crystal & symmetry & case & theory & remark & result \\
\hline
orthorhombic ZnBe2Pt2S5 & #44 & - & HSEsol & - & calculated least direct gap 2.52 eV; density 6.29 g/cm³; energy above competing phases 37 meV/atom \\
monoclinic lithium yttrium iodide & #12 & - & HSE06+D3 & - & net moment 0.00 μB/atom \\
Sc2Mo3Si4 & Pnma & - & r2SCAN & - & energy of formation -0.74 eV/atom \\
tetragonal Nb3Au2 & #139 & - & r2SCAN & - & density 12.63 g/cm³; energy above competing phases -33 meV/atom; cohesive energy 5.42 eV/atom; states at Fermi level 0.68 per eV per atom \\
Li6AlN3 & C2/m & - & PBE & - & density 2.07 g/cm³; energy above competing phases 110 meV/atom; cohesive energy 3.44 eV/atom \\
orthorhombic cesium tetrachlorochromate(II) & #64 & - & r2SCAN & the magnetic order is undecided & net moment 0.57 μB/atom \\
orthorhombic CuRhNb2O8 & #44 & - & r2SCAN+rVV10 & - & largest atomic moment 0.88 μB; magnetisation 0.18 T; size of the spin polarisation at Fermi level 92 %; lead of parallel spins over the best other order 20.3 meV per magnetic atom \\
WMoTe4 & Pmma & compare: mixture & PBE & - & band gap in PBE 0.97 eV \\